We ran B2GP-PLYP-D3(BJ)//ωB97X-D3(BJ) on gas-phase dissociative attachment (e + Fe(CO)$_3$(N$_2$) → CO + Fe(CO)$_2$(N$_2$)⁻) (remark: not checked against measurements; the double hybrid and the other functionals disagree; spin-contaminated; an electronic state is unsure) and found that its thermochemical threshold at 0 K is 1.17 eV.
When electron-impact dissociative attachment of POF$_2$ gas forming POF and F⁻ is calculated with r2SCAN-D4//ωB97X-D3(BJ) (remark: not checked against measurements), the thermochemical threshold at 0 K is 0.24 eV.